Simulation summary

transition-state theory on rev-vdW-DF2//r2SCAN+rVV10 gives the reaction TiI4 → TiI3* + I* at a full inhibitor layer of aniline (bound by aniline → C6H6N* + ½ H2; 1.9 per nm²), less one molecule per cell, on clean ruthenium (0001) surface (1.57 nm² periodic slab, gas held at 10 Pa) (remark: not checked against measurements; an unconfirmed saddle; other bonds change too; with estimated vibrations) a log kb (base 10, backward reaction, s⁻¹) at 400 °C of 12.1 and a log10 of the reactive sticking probability at 400 °C of 0.0. optB88-vdW//r2SCAN+rVV10 gives the reaction O-H* + MoO2Cl2 → O-MoO2Cl* + HCl at a full inhibitor layer of bis(dimethylamino)dimethylsilane (bound by SiMe2(NMe2)2 + H* → SiC4H12N* + C2H7N; 1.7 per nm²) on amorphous HfO2 film surface with an areal OH density of 6.7/nm² (lateral cell area: 1.19 nm²) (remark: not checked against measurements; a structure isn't fully relaxed; one patch of a glass that a learned potential made) a reaction energy before product desorption, relative to the separated reactants of -0.96 eV. transition-state theory on rev-vdW-DF2//r2SCAN+rVV10 predicts that the reaction [C4H10N]* + MoO2Cl2 → Cl* + [C4H10N]MoO2Cl* at a full inhibitor layer of butylamine (bound by BuNH2 → C4H10N* + ½ H2; 5.6 per nm²), less one molecule per cell, on clean TiN(100) surface (1.78 nm² periodic slab, gas held at 10 Pa) (remark: not checked against measurements; from a constrained structure, not a true saddle; no saddle was found; with estimated vibrations) has a log10 of forward reaction events per site per second at 400 °C, disregarding the reverse reaction of 4.2. transition-state theory on optB88-vdW//r2SCAN+rVV10 predicts that the reaction Ru(tmm)(CO)3 → Ru(CO)3* + tmm* (Ru(tmm)(CO)3 = tricarbonyl(trimethylenemethane)ruthenium) at a full inhibitor layer of 1,2,4-triazole (bound by triazole → C2H2N3* + ½ H2; 5.4 per nm²) on bare Cu(111) (1.48 nm² cell, gas at 10 Pa) (remark: not checked against measurements; a lower path may exist; from a constrained structure, not a true saddle; the inhibitors move aside, over an unknown barrier; with estimated vibrations) has a log10 of the forward rate constant from the adsorbed state (s⁻¹) at 250 °C of -5.8. rev-vdW-DF2//r2SCAN+rVV10 predicts that the reaction [C6H5O]* + MoO2Cl2 → Cl* + [C6H5O]MoO2Cl at a full inhibitor layer of phenol (bound by phenol + OH* → C6H5O* + H2O; 4.1 per nm²) on amorphous SiO2 film surface with an areal OH density of 4.1/nm² (lateral cell area: 1.45 nm²) (remark: not checked against measurements; one patch of a glass that a learned potential made; the slab has a lower form) has an energy of the transition state with respect to the separated reactants of 1.74 eV, an activation energy from the adsorbed state of 2.13 eV, a reaction energy before product desorption, relative to the separated reactants of 0.52 eV and a net reaction energy with reactants and products at infinite separation of 1.13 eV. transition-state theory on optB88-vdW//r2SCAN+rVV10 gives tetrakis(dimethylamido)hafnium adsorbed on a full inhibitor layer of pinacolborane (bound by HBpin → BC6H12O2* + ½ H2; 2.7 per nm²), less one molecule per cell, on clean tungsten (110) surface (lateral cell area: 1.48 nm²) (remark: not checked against measurements; with estimated vibrations) an activation energy of non-dissociative desorption at 250 °C (Arrhenius) of 1.26 eV, a log10(k_des/s⁻¹) for molecular desorption at 150 °C of 4.1, a log10(k_des/s⁻¹) for molecular desorption at 250 °C of 7.0 and a log10(k_des/s⁻¹) for molecular desorption at 350 °C of 8.9.